DFT results

the gas-phase reaction GaCl2(NiPr2) → GaHCl2 + iPrN=CMe2 by ωB97M(2)//PBE0-D3(BJ) (remark: not checked against measurements) => enthalpy of reaction at 298 K 110.6 kJ mol⁻¹
alpha-cristobalite SiO2 (101) surface, single silanol coverage 4.9 /nm², reaction O-SiMe2(NMe2)* + H → O-SiMe(NMe2)(CH2)* + H2 (hydrogen abstraction by a radical; following O-H* + SiMe2(NMe2)2 → O-SiMe2(NMe2)* + HNMe2; the grafted Si is bonded to one O of the surface), surface cell area 1.63 nm² by HSE06-D3(BJ)//r2SCAN+rVV10 (remark: not checked against measurements) => adsorption energy before reaction (negative if bound) -0.05 eV, overall reaction energy, from separated reactants to separated products 0.05 eV, ΔE_rxn from the separated reactants to the adsorbed products, prior to desorption -0.04 eV, energy of desorption of the gaseous product 0.09 eV
hydrogen-passivated silicon (001) surface with 2×1 periodicity, reaction GaCl3(g) + H* → GaCl2* + HCl(g) (exchange with a surface group; the two bonds swap partners) at a surface Ge atom next to Si, surface cell area 2.36 nm² by rev-vdW-DF2//r2SCAN+rVV10 (remark: not checked against measurements) => adsorption energy before reaction (negative if bound) -0.65 eV, overall reaction energy, from separated reactants to separated products -0.07 eV, ΔE_rxn from the separated reactants to the adsorbed products, prior to desorption -0.38 eV, energy of desorption of the gaseous product 0.31 eV
amorphous Ta2O5 with 4.7 OH/nm², reaction Ru(chd)(CO)3 → Ru(chd)(CO)2* + CO (Ru(chd)(CO)3 = tricarbonyl(1,3-cyclohexadiene)ruthenium), surface cell area 1.27 nm², p = 10 Pa by transition-state theory on HSE06-D3(BJ)//r2SCAN+rVV10 (remark: r2SCAN+rVV10 missed its lab check on sticking probabilities; a lower path may exist; one patch of a glass that a learned potential made; the slab has a lower form) => log10 of the site-normalized net reaction rate in s⁻¹ at 150 °C, with competing channels neglected -6.8, log10 of the site-normalized net reaction rate in s⁻¹ at 250 °C, with competing channels neglected -5.5, log10 of the site-normalized net reaction rate in s⁻¹ at 350 °C, with competing channels neglected -4.8, log10 of the site-normalized net reaction rate in s⁻¹ at 450 °C, with competing channels neglected -4.3
Mo(OH)(ads) → MoO(ads) + H(ads) on the Mo(111) surface by RPBE//rev-vdW-DF2 (remark: this method puts whole depositions too far uphill) => reaction energy at infinite separation of the adsorbed species -0.49 eV
gas-phase reaction Mg(iPr-amd)2 → Mg(iPr-amd) + iPr-amd, iPr-amd: N,N'-diisopropylacetamidinato by ωB97M-V//PBE0-D3(BJ) (remark: not checked against measurements) => bond dissociation enthalpy, ΔH_298 451.8 kJ mol⁻¹, Gibbs free energy change of the reaction at 298 K and 1 bar 388 kJ mol⁻¹, Gibbs free energy change of the reaction at 500 K and 1 bar 341 kJ mol⁻¹, Gibbs free energy change of the reaction at 700 K and 1 bar 295 kJ mol⁻¹
N_O in a-InGaZnO4 (cooling rate 3 K/ps), at the oxygen site whose three bonds to gallium measured 1.89, 1.89 and 1.92 Å before defect formation by HSE06 (remark: a learned potential made the glass; not checked against measurements, and a related check on crystals missed; a single hole may be bound too weakly; one site in one model; includes a lasting rearrangement of the glass) => effective Hubbard correlation energy U of the defect -0.63 eV
gas-phase dissociation MoF5(SMe)⁻ → MoF4(SMe)⁻ + F by ωB97M-V//ωB97X-D3(BJ) (remark: not checked against measurements) => E_diss at 0 K 4.13 eV
β-Ga2O3 (space group C2/m) doped with 3.2×10²¹ cm⁻³ Hf (8.33% substitution on the Ga sublattice), periodic neutral impurity centers, 6 O in the first coordination shell, pristine r2SCAN lattice vectors, non-SOC calculation by TASK on r2SCAN geometries (remark: not checked against measurements) => host-core-aligned shift of the valence band maximum (VBM) with doping -0.157 eV, retained spectral weight at the valence band maximum (VBM) 91 %, Hf contribution to the valence band maximum 0.2 %, host-core-aligned shift of the conduction band minimum (CBM) with doping 0.007 eV, retained spectral weight at the conduction band minimum (CBM) 95 %, proportion of the CBM wavefunction residing on Hf 2.0 %
rutile modification of TiO2, strained (001) film, lattice-matched in plane to IrO2, P42/mnm structure by GGA-PBEsol (remark: not checked against measurements) => deformation energy vs. the unstressed lattice 50.6 meV per formula unit, ⟨σ∥⟩ (tension positive) -10.4 GPa, applied biaxial strain (positive for tension) -2.63 %
amorphous HfO2 with 6.7 OH per nm², reaction Hf(OtBu)4 → Hf(OtBu)3* + OtBu* (Hf(OtBu)4 = tetrakis(tert-butoxo)hafnium), 2.39 nm² cell by ωB97M-V//r2SCAN+rVV10 (remark: not checked against measurements; one patch of a glass that a learned potential made) => reaction energy before product desorption, relative to the separated reactants, with the surface annealed -2.18 eV
aqueous conversion of [Mn(C2H4NO2)(H2O)4]⁺ (octahedral, sextet, ligand bound by 1 amine N and 1 carboxyl O) to [Mn(C2H4NO2)(H2O)3]⁺ (trigonal bipyramidal, sextet, ligand bound by 1 amine N and 1 carboxyl O), balanced by liquid water; ligand, in any protonation state: glycinate by ωB97M-V/SMD//B3LYP-D4 with no outer waters (remark: not checked against measurements) => standard ΔG at 25 °C 12.6 kJ mol⁻¹
H interstitial near the nitrided SiO2/4H-SiC interface on the polar (0001) and (000-1) faces, depth 1.1 Å in a-SiO2 from interface 1, Si-face 4H-SiC(0001)/nitrided SiO2, binds to 1 C in charge state +2 and to 1 Si in charge state -1 by HSE06 (remark: one site in one model; this method missed its lab check) => U_eff (q = 0) 0.34 eV
interstitial H in amorphous In-Ga-Zn oxide (In:Ga:Zn = 3:1:2), 168-atom sample no. 5, Fermi level at the conduction band minimum, against ½H2 by r²SCAN (remark: a learned potential made the glass; not checked against measurements; the trap may ionise in a larger cell) => defect formation energy at the lowest-energy site (q = -1, OH beside two trapped electrons) 0.51 eV
gaseous Ge(OMe)⁻, triplet, anion of: methoxogermanium by B2GP-PLYP-D3(BJ)//ωB97X-D3(BJ) (remark: the singlet is spin-contaminated, so the true gap is probably about twice this) => singlet–triplet electronic energy gap (ES − ET) 0.21 eV
bare tungsten(110), reaction Hf(OtBu)4 → Hf(OtBu)3* + OtBu* (Hf(OtBu)4 = tetrakis(tert-butoxo)hafnium) at a full inhibitor layer of pyridine (bound by pyridine → C5H4N* + ½ H2; 4.7 per nm²), surface cell area 1.48 nm², p = 10 Pa by transition-state theory on optB88-vdW//r2SCAN+rVV10 (remark: not checked against measurements; a structure isn't fully relaxed; from a constrained structure, not a true saddle; the final products' energy is unknown; the inhibitors move aside, over an unknown barrier; with estimated vibrations) => log10 of the site-normalized net reaction rate in s⁻¹ at 150 °C, with competing channels neglected -59.3, log10 of the site-normalized net reaction rate in s⁻¹ at 250 °C, with competing channels neglected -49.4, log10 of the site-normalized net reaction rate in s⁻¹ at 350 °C, with competing channels neglected -42.6
the aqueous cleavage of the Si-N bond of SiH(OH)2-NHSiH3 (a cluster model of silicon nitride) by HF with H3O⁺, 3 further explicit waters, etchant at 1 mol/L, its parts already together, associative path by ωB97M-V/C-PCM//B3LYP-D4 (remark: this method missed its lab check; the change with temperature is unreliable; ωB97M-V's Si-N barriers are far below those from measured etch rates) => lg(k/s⁻¹) per bond from Eyring theory at 80 °C and c(preassociated etchant) = 1 mol/L 8.2
TaF3* on Si-terminated TaSi2(10-12) by r2SCAN+rVV10//rev-vdW-DF2 (remark: the same calculation in rev-vdW-DF2 missed its lab check; some starts fell apart, so it may be short-lived) => adsorption energy (negative values indicate binding) -3.44 eV, E_f [reference phases: Ta(s), HF(g), H2(g)] -4.12 eV
Pca2_1 ZrO2:(Gd,Sc) with 3.12% Gd and 3.12% Sc on the cation sublattice and 1.56% charge-compensating V_O on the O sublattice, stress-free, one Zr30GdScO63 SQS, monodomain, 1 = long axis, 3 = polarization direction with fluorite as the nonpolar reference by HSE06 (remark: not checked against measurements) => 33 component of the piezoelectric stress tensor e -1.21 C/m2, 31 component of the piezoelectric stress tensor e -1.69 C/m2, 32 component of the piezoelectric stress tensor e -1.55 C/m2, 15 component of the piezoelectric stress tensor e -0.27 C/m2, 24 component of the piezoelectric stress tensor e 0.65 C/m2
amorphous In-Ga-Zn oxide (In:Ga:Zn = 1:1:2), O atom (bonded to 4 Zn; 2.70 Å from the defect) at interstitial H (charge -1; as H on metal; nearest metals Zn at 1.7 Å, In at 2.1 Å, Zn at 2.3 Å, Ga at 2.6 Å and In at 3.2 Å) by HSE06 on r2SCAN geometries (remark: such values missed their lab check; a learned potential made the glass; usually not the lowest form at this charge) => ¹⁷O C_Q -2.30 MHz
the reactant complex of the gas-phase reaction MoO2Br2 + Si(OH)(CH3)(OSiH3)2 → MoO(OSi(CH3)(OSiH3)2)(OH)Br2, singlet; second reactant: a molecular model of a silanol beside a methyl; surface modeled: a low-k organosilicate by ωB97X-D3(BJ) => r_H–O (bond cleaved in the reaction) 0.97 Å, H-O Mayer bond order (bond broken by the reaction) 0.90, r(Mo–O) for the bond made in the reaction 2.40 Å, Mayer bond order for the molybdenum–oxygen bond established in the course of the reaction 0.23, r(H–O) for the bond made in the reaction 3.37 Å, Mayer bond order for the hydrogen–oxygen bond established in the course of the reaction 0.00
an isolated pair of neutral Cl and Co atoms, lowest electronic state found, relative to the separate atoms by scalar-relativistic r2SCAN (remark: not checked against measurements; r2SCAN's free Co atom has a configuration that isn't the lowest in CCSD(T)) => pair interaction energy at an interatomic distance of 1.4 Å 6.191 eV, pair interaction energy at an interatomic distance of 1.5 Å 2.167 eV, pair interaction energy at an interatomic distance of 1.6 Å -0.528 eV, pair interaction energy at an interatomic distance of 1.8 Å -3.172 eV
lone Mo atom on unsupported monolayer 1H-MoS2 with one S vacancy on the upper face, under 4% in-plane biaxial tension by HSE06+rVV10 on r2SCAN+rVV10 geometries (remark: the same calculation in r2SCAN+rVV10 missed its lab check) => E_bind at the most favourable binding site, free-atom reference, positive when bound 4.55 eV, energy relative to an adatom on the pristine sheet at its deepest site -2.65 eV
wz-AlN with Si and compensating vacancies on 18.8% and 6.25% of the cation lattice sites, respectively, stress-free, Al36Si9N48 SQS supercell, one configuration by LDA => static dielectric constant perpendicular to c at fixed strain 8.29, static dielectric constant along c at fixed strain 10.26